Calculated properties

## BaCeO2F2(11-20) (space group R3m), 4.1 Å slab
DFT-PBE results
ionization potential: 5.16 eV